DFT results

| compound | space group | system | theory | remark | result |
|---|---|---|---|---|---|
| amorphous SiO2 with 4.1 OH groups/nm² | - | N atom (in a molecule with no bond to the surface; bonded to 2 C and Mo; one of 4 alike) of intact adsorbed Mo(NMe2)4, θ = 0.69 nm⁻² | r²SCAN ΔSCF on r²SCAN+rVV10 geometries | not checked against measurements; one small patch, and a learned potential made the glass; the surface is metastable, as it has a lower form; at best metastable, as a reacted form is lower | core-level N 1s binding-energy shift (relative to N bonded to 2 C and Mo in gaseous Mo(NMe2)4) 0.58 eV; initial-state part of the N 1s shift (relative to N bonded to 2 C and Mo in gaseous Mo(NMe2)4) 1.23 eV; final-state (screening) part of the N 1s shift (relative to N bonded to 2 C and Mo in gaseous Mo(NMe2)4) -0.65 eV |
| bare monoclinic HfO2(-111) | - | N atom (bonded to 2 C and Hf, and to Hf of the surface; one of 2 alike) of intact adsorbed Hf(NEtMe)4, coverage 0.76 per nm² | HSE06 ΔSCF on r²SCAN+rVV10 geometries | not checked against measurements | N 1s CLS (reference: N bound to 2 C and 1 Hf in gas-phase TEMAHf) 0.01 eV |
| β-Si3N4 | P63/m | Si on N's site next to a vacancy of N, charge -2, on the N site with 3 Si at 1.73 to 1.74 Å, atom: N with 3 Si at 1.66 to 1.82 Å, 2.8 Å from the defect | HSE06 ΔSCF on r²SCAN geometries | such values missed their lab check | N 1s binding energy shift with respect to the corresponding site in the pristine bulk -2.09 eV; N 1s BE shift referenced to the mean over N sites in the pristine host -1.99 eV |
| Ru(0001) (clean surface) | - | N atom (in C2H6N; bonded to 2 C, and to 2 Ru of the surface) of the adsorbed product of the step SiMe3* → SiMe2* + Me* (earlier: SiMe3(NMe2) dissociates at its bond to NMe2), θ = 0.99 nm⁻² | PBEsol ΔSCF on r²SCAN+rVV10 geometries | not checked against measurements; the product may have lower forms | N 1s BE shift from N attached to 2 C and one Si in TMSDMA vapor, after addition of the adsorbate-free substrate's work function -0.02 eV |
| Si | - | N–Te complex (N_i–Te_Si), charge +1, atom: N with 3 Si at 1.71 to 1.76 Å, part of the defect | PBEsol ΔSCF on r²SCAN geometries | such values missed their lab check; one k-point can split like atoms by about 0.3 eV | ΔEB(N 1s) relative to N_Si (q = -1) -0.13 eV |